At the N12 level, cubic AuSbAs (space group No. 198) (at 4 GPa) shows a DOS within ~0.4 eV of EF of 0.384 states/eV per atom.